Computed values

Ba<sub>2</sub>RuRhGe<sub>2</sub> in No. 115 (ε = +1% along [100], all other strain components zero) was studied in HSE, where its theoretical band gap equals 0.00 eV.
InSbO3 in R3m (at 3 GPa) was studied in GGA-PBEsol, where its theoretical band gap equals 3.09 eV.
Within HSE, Cd<sub>2</sub>Sn<sub>2</sub>As<sub>2</sub>BiSb in No. 5 (remark: doubtful: the gap is so narrow that the bands may be crossed or inverted) is found to have a theoretical band gap of 0.09 eV.
Within HSE, PbMgSnHgTe<sub>4</sub> in No. 10 is found to have a theoretical band gap of 0.00 eV.